Simulation summary

NbWSe5 (P21/m)
functional: HSE12s
calculated band gap E_g: 0.00 eV

Ge3Bi2Se3Te3 (R3m)
functional: LDA
calculated band gap E_g: 0.00 eV

CdSr2GeN (P21/m), (001) plane strained biaxially by -3%
functional: r²SCAN+D3(BJ)
calculated band gap E_g: 0.00 eV

NiPtFe5Mn (Amm2)
functional: PBEsol+DMFT
calculated band gap E_g: 0.00 eV

C5FeO5 (C2/c)
functional: HSE06+D3
calculated band gap E_g: 4.90 eV

Pb3Sn3C4Ge2 (Pmm2), uniaxial [100] strain of -3%
functional: PBEsol
calculated band gap E_g: 0.00 eV

CrTa2NbN4 (R3m)
functional: r2SCAN
calculated band gap E_g: 0.00 eV

Pt3Pd2Cu (P-3m1)
functional: revTPSS
calculated band gap E_g: 0.00 eV

PtSrF6 (Fm-3m), (001) plane strained biaxially by +1.5%
functional: LDA
calculated band gap E_g: 2.46 eV

PdCoPt6Fe8 (P-1), at 15 gigapascals
functional: HSE06
calculated band gap E_g: 0.00 eV

SnIr2B2 (I4/mmm)
functional: PBEsol
calculated band gap E_g: 0.00 eV

orthorhombic Bi2Se3 (Pnma), +2.25% shear strain between [010] and [001]
functional: PBE0-1/3
calculated band gap E_g: 2.63 eV
experiment: unstrained Bi2Se3 (phase not stated): band gap 0.3 eV (direct)

TlZn2Y2 (P4/mbm)
functional: r²SCAN+rVV10
calculated band gap E_g: 0.00 eV

Ga3Co3Fe3Ti2Hf (Imm2)
functional: HSE06
calculated band gap E_g: 1.00 eV

Si4AsN3O2 (Cc), P1 chemical order, 31% hetero-pairs
functional: HSE12
calculated band gap E_g: 4.52 eV

Na2Ba2UO2S4 (P-1), +1.2% uniaxial strain along [001]
functional: DD-r²SCANH
calculated band gap E_g: 3.29 eV